Calculated properties

We ran r²SCAN+rVV10 on the (110) surface of Mn2As2O7 (C2/m) (10.4 Å film) (remark: not the ground state) and found that its E_vac − E_CBM is 4.19 eV.

When the ordered In0.4Ga0.6P0.4Sb0.6 (010) surface (Cm) (6.4 Å film) is calculated with r2SCAN, the E_vac − E_CBM is 4.60 eV.

When the LaSbO4 (001) surface (C2/c) (8.2 Å film) is calculated with PBEsol, the E_vac − E_CBM is 3.73 eV.

We ran MS1 on the ordered Hg0.5Zn0.5S (100) surface (Pmn21) (9.8 Å film) and found that its E_vac − E_CBM is 4.33 eV.